Computed values

compound & theory & remark & result \\
\hline
AlGa$_{3}$N$_{4}$(010) (Cm) [wurtzite (11-20)] covered by ZnS(110) (F$\bar{4}$3m), fit 2 & r2SCAN+rVV10 & - & work of separation 0.695 J/m²; shortest film–substrate distance 1.98 Å; interface dipole 0.865 eV \\
ZrO$_{2}$(100) (Pca2$_{1}$) covered by Ga$_{2}$O$_{3}$(01$\bar{1}$2) (R$\bar{3}$c) & r2SCAN+rVV10 & - & work of separation 2.32 J/m²; shortest film–substrate distance 1.90 Å; interface dipole 0.0304 eV \\
CdSe(110) (F$\bar{4}$3m) covered by Nd$_{2}$O$_{2}$Te(103) (I4/mmm) & r2SCAN+rVV10 & - & work of separation 0.756 J/m²; shortest film–substrate distance 2.28 Å; interface dipole -1.03 eV \\
Ca$_{2}$Ge(011) (Pnma) covered by InAs(110) (F$\bar{4}$3m) & r2SCAN+rVV10 & - & work of separation 1.20 J/m²; shortest film–substrate distance 2.74 Å; interface dipole 1.86 eV \\
In$_{4}$Sn$_{3}$O$_{12}$(001) (P$\bar{1}$) covered by LiC(011) (Immm) & r2SCAN+rVV10 & - & work of separation 1.34 J/m²; shortest film–substrate distance 1.85 Å; interface dipole -1.49 eV \\
Ba$_{3}$V$_{2}$O$_{8}$(01$\bar{1}$5) (R$\bar{3}$m) covered by Li$_{2}$O(111) (Fm$\bar{3}$m), fit 2 & r2SCAN+rVV10 & - & work of separation 0.592 J/m²; shortest film–substrate distance 1.91 Å; interface dipole -0.724 eV \\
BaMg$_{2}$Sb$_{2}$(10$\bar{1}$1) (P$\bar{3}$m1) covered by CaO(100) (Fm$\bar{3}$m), fit 2 & r2SCAN+rVV10 & - & work of separation 0.571 J/m²; shortest film–substrate distance 2.05 Å; interface dipole -1.48 eV \\
Cu$_{2}$CdSiTe$_{4}$(001) (I$\bar{4}$2m) covered by Ti$_{2}$GaN(10$\bar{1}$1) (P6$_{3}$/mmc) & r2SCAN+rVV10 & this method failed a lab check: work of separation & work of separation 1.14 J/m² \\